Simulation summary

formula & system & theory & remark & φBn at the interface where P points from the electrode into the film [eV] & Schottky barrier for electrons ΦBn (P toward the contact) [eV] & hole injection barrier at the electrode from which the polarization points away [eV] & hole barrier Φh at the interface with positive bound polarization charge [eV] \\
\hline
wurtzite Al0.67Sc0.33N(0001) capacitor with Ru(0001) electrodes under short-circuit boundary conditions & 8 cation planes thick, ordered alloy with zigzag chains of the rarer cation, hcp Ru strained to fit the film, abrupt single-domain model, with 1 N added for each outermost cation at its top interface, polarized away from the top interface & HSE06 band edges on the r2SCAN+rVV10 line-up & this method missed its lab check & 2.82 & 1.93 & 1.19 & 2.09 \\
short-circuited Mo(110)/Hf0.5Zr0.5O2(001)/Mo(110) capacitor with a polar Pca2_1 film & 8 cation planes thick, ordered alloy, bcc Mo strained to fit the film, abrupt single-domain model, polarization counted from cubic fluorite, with Zn in place of all the outermost cations and 1 O removed for each outermost cation at its top interface, polarized toward the top interface & PBEsol with a finer k-mesh on r2SCAN+rVV10 geometries & the same calculation in HSE06 missed its lab check; the film became distorted at an interface & 1.41 & 1.45 & 2.59 & 2.55 \\
MFM capacitor at V = 0 (film: Pca21 Hf0.5Zr0.5O2 (001), both electrodes: TiN (111) with Ti termination) & 8 cation planes thick, ordered alloy, rock-salt TiN strained to fit the film, abrupt single-domain model, polarization counted from cubic fluorite, with La in place of all the outermost cations and 1/2 O removed for each outermost cation at its top interface, polarized toward the top interface & RPBE on r2SCAN+rVV10 geometries & the same calculation in HSE06 missed its lab check; sensitive to spin & 0.79 & 0.87 & 3.36 & 3.28 \\
short-circuited SrVO3(001)/wurtzite GaN(0001)/SrVO3(001) capacitor with SrO-terminated electrodes & 8 cation planes thick, cubic perovskite SrVO3 strained to fit the film, abrupt single-domain model & LDA on r2SCAN+rVV10 geometries & the same calculation in HSE06 missed its lab check; an electrode reconstructed; sensitive to spin; carriers spilled into the film in r2SCAN+rVV10, so barriers and fields reflect a pinned band edge, not the interface; in GaN, electron barriers came out too high and hole barriers too low & 2.25 & -0.51 & -0.30 & 2.46 \\
a shorted capacitor of polar (Pca21) Hf0.5Zr0.5O2 (001) between O-ended IrO2(100) electrodes & 8 cation planes thick, ordered alloy, rutile IrO2 strained to fit the film, abrupt single-domain model, polarization counted from cubic fluorite, with 1/2 N added for each outermost cation at its top interface, polarized toward the top interface & PBEsol with a finer k-mesh on r2SCAN+rVV10 geometries & the same calculation in HSE06 missed its lab check & 3.03 & 2.31 & 0.96 & 1.69 \\
a shorted capacitor of wurtzite Al0.67Sc0.33N (0001) between Ti-ended TiN(111) electrodes & 8 cation planes thick, ordered alloy with zigzag chains of the rarer cation, rock-salt TiN strained to fit the film, abrupt single-domain model, with Ta in place of the metal of the electrode's first plane at its top interface, polarized toward the top interface & LDA on r2SCAN+rVV10 geometries & the same calculation in HSE06 missed its lab check; the electrode is strained by up to 5.6% & 0.48 & 1.28 & 2.36 & 1.55 \\
a shorted capacitor of polar (Pca21) Hf0.5Zr0.5O2 (001) between Ta-ended TaN(111) electrodes & 8 cation planes thick, ordered alloy, rock-salt TaN strained to fit the film, abrupt single-domain model, polarization counted from cubic fluorite, with 1 O added for each outermost cation at its top interface, polarized toward the top interface & LDA on r2SCAN+rVV10 geometries & the same calculation in HSE06 missed its lab check; an electrode reconstructed & 0.79 & 0.61 & 3.22 & 3.40 \\
a shorted capacitor of wurtzite Ga0.67Sc0.33N (0001) between N-ended ZrN(111) electrodes & 8 cation planes thick, ordered alloy with zigzag chains of the rarer cation, rock-salt ZrN strained to fit the film, abrupt single-domain model & PBEsol on r2SCAN+rVV10 geometries & the same calculation in HSE06 missed its lab check; an electrode reconstructed & 2.65 & 1.25 & 0.32 & 1.72 \\